Compound, Symmetry, Case, Functional, Remark, Result
Pd₃NiGe₄, "Pm, monoclinic", P = 5 GPa, DFT-PBE, -, V/N 15.5 Å³ per atom
Fe2Co3Ni3, Fmmm, -, EAM (force field), without LO-TO splitting, maximum zone-center phonon frequency (no LO-TO splitting) 312 cm-1
ThTc2Si2, I4/mmm, -1.6% biaxial strain in the (001) plane, SevenNet-l3i5 (machine-learned potential), -, V/N 17.8 Å³ per atom
Sn₂Sb₂Te₅, "R3m, rhombohedral", +2% biaxial strain parallel to (0001), r2SCAN+rVV10, -, a-axis lattice constant 4.427 Å; cell parameter along the c axis 53.66 Å; density 6.121 g/cm3; average nearest-neighbour interatomic distance 3.035 Å; smallest first-neighbour distance of tellurium 2.987 Å; longest Te–neighbour distance in the first coordination sphere 3.368 Å